Calculated properties

[LDA on r2SCAN geometries] MoC (P-6m2), slip by 1/3[2-1-10] on (01-11) (remark: not checked against measurements): unstable stacking fault energy (relaxed only along the normal) = 3163 mJ/m²
[LC-ωPBE-D3(BJ)/SMD//B3LYP-D4] H3PO4-mediated Si–N bond scission by water at the Si(NH2)2-NH unit of the Si(NH2)2NH(SiH2NH) ring (silicon nitride cluster model, aqueous phase), associative attack at 1 molar etchant, with 3 more water molecules included explicitly (remark: this method missed its lab check): Gibbs energy of the reactant complex relative to the separated reactants (25 °C) = -2.0 kJ/mol, Gibbs energy of the first transition state relative to the separated reactants (Si-O forms, 25 °C) = 6.7 kJ/mol, Gibbs energy of the first intermediate relative to the separated reactants (adduct, 25 °C) = -37.1 kJ/mol, Gibbs energy of the second transition state relative to the separated reactants (2 H transfers, 25 °C) = -38.4 kJ/mol, Gibbs energy of the second intermediate relative to the separated reactants (adduct, 25 °C) = -92.4 kJ/mol, Gibbs energy of the third transition state relative to the separated reactants (2 H transfers, 25 °C) = -66.9 kJ/mol
[B2GP-PLYP-D3(BJ)//ωB97X-D3(BJ)] gaseous FeBr(CO)3⁺, quintet, cation of: bromotricarbonyliron: electronic energy of the triplet relative to the quintet = 0.42 eV
[RPBE] a 2-atom Al cluster on bare TiN(111), ending in Ti, lowest form found, unreacted with the surface (remark: the same calculation in r2SCAN+rVV10 missed its lab check; the program warned about an electronic state; the slab's magnetism may be an artefact): binding energy per atom against isolated adatoms (positive if bound) = 0.17 eV, energy to detach one atom as an isolated adatom = 0.34 eV, energy per atom relative to the bulk metal = -0.24 eV, binding energy per atom against free atoms (positive if bound) = 3.40 eV
[r2SCAN meta-GGA] O vacancy in the vicinity of the a-InGaZn4O7/a-HfO2 interface, a-InGaZn4O7 side, 2.0 Å from interface 2, local coordination 1 Ga + 1 In + 2 Zn (remark: one site in one model; one charge is only metastable; the defect moves or rebonds away from this site; includes a wider rearrangement of the stack; not converged with the cell's size; a lower structure may be missing; the same calculation in HSE06 missed its lab check): transition level above valence band of amorphous InGaZn4O7 (+2/+1) = 2.60 eV
[transition-state theory on r2SCAN+rVV10] clean Ru(0001) surface, tetrakis(dimethylamido)hafnium adsorbed on a full inhibitor layer of butanal (bound by butanal → C4H7O* + ½ H2; 3.8 per nm²), less one molecule per cell,, 1.57 nm² of surface per supercell (remark: not checked against measurements; with estimated vibrations): Arrhenius activation energy of molecular desorption (250 °C) = 1.24 eV, log10 of the prefactor of molecular desorption in s⁻¹ (250 °C) = 23.6, log10 of the rate constant of molecular desorption in s⁻¹ (150 °C) = 8.7, log10 of the rate constant of molecular desorption in s⁻¹ (250 °C) = 11.6
[r2SCAN+rVV10] isolated slab with 8 metal-atom layers built from bulk ferroelectric Pca21 Hf0.5Zr0.5O2 in the (011) orientation, polar axis c, Hf and Zr in alternate planes, at -3% biaxial strain, bare, faces named by its polarization as cut (remark: not checked against measurements; the film left that phase as it relaxed, and what it became depends on the search): excess energy per surface area (mean of both faces, relative to the equally strained crystal) = 1.568 J/m², energy relative to the bulk monoclinic (P21/c) phase without strain = 546.8 meV per cation, vacuum level at the polarization's positive face minus that at its negative face = 0.00 eV
[RPBE ΔSCF on r2SCAN+rVV10 geometries] Ir(111)-(2×2) with 0.25 ML of O in fcc sites, C atom (bonded to 3 H and C; one of 2 alike) of intact adsorbed AlMe2(OiPr), at a coverage of 0.98/nm² (remark: not checked against measurements; at best metastable, as a reacted form is lower): core-level C 1s binding-energy shift (relative to C bonded to 3 H and C in gaseous AlMe2(OiPr), after adding the adsorbate-free surface's work function) = -0.86 eV
[scalar-relativistic CCSD(T)] an isolated pair of neutral As and La atoms, lowest electronic state found, head-on collision, by centre-of-mass energy (remark: not checked against measurements): distance of closest approach (at 1000 eV) = 0.677 Å, distance of closest approach (at 3000 eV) = 0.4767 Å
[RPBE//r2SCAN+rVV10] OH-terminated α-cristobalite SiO2(101) with 4.9 OH nm⁻² as single silanols, reaction O-ZrCl3* + H → O-ZrCl2* + HCl (ligand's removal by a hydrogen atom; following O-H* + ZrCl4 → O-ZrCl3* + HCl; the grafted Zr is bonded to one O and one OH of the surface), simulation box cross-sectional area: 1.63 nm2 (remark: not checked against measurements): activation barrier (from the adsorbed state) = 0.19 eV, transition-state energy (relative to the separated reactants) = 0.23 eV, reverse barrier (from the adsorbed products) = 0.31 eV, overall barrier (largest rise from any state to a later one, desorption included) = 0.23 eV
[HSE06 on r2SCAN geometries] amorphous InGaZnO4, H atom (of a hydroxyl; nearest O at 0.977 and 2.22 Å; its O has In at 2.23 Å (which has 5 O), In at 2.31 Å (6 O), In at 2.34 Å (3 O)) at interstitial H (charge -1; as a hydroxyl; nearest metals In at 2.5 Å, In at 2.5 Å, In at 2.6 Å, Zn at 2.9 Å and Ga at 3.1 Å) (remark: such values missed their lab check, which had only other elements; a learned potential made the glass; metals trap two of the electrons, and in HSE06 such forms are almost never as stable as charge +1; includes a lasting rearrangement of the glass): quadrupole coupling C_Q of ²H = 0.268 MHz, field-gradient asymmetry η = 0.00
[HSE06-D3(BJ)//r2SCAN+rVV10] otherwise bare Si0.5Ge0.5(001)-2×1 surface, biaxially strained by −2.0% to match the in-plane lattice of Si, reaction BH2* → BH* + H* (decomposition of an adsorbed fragment; the group's H moves to a surface Si atom that is three or more bonds from its site, and its B atom bonds to a surface Si atom that is two bonds from its site) at the two atoms of one dimer (Si-BH2 and Si-H), slab model with a 2.36 nm² lateral cell (remark: not checked against measurements; a state with two lone dangling bonds may have a lower, spin-polarized form; one random arrangement of the alloy; the surface rearranged as it relaxed): reaction energy = -0.17 eV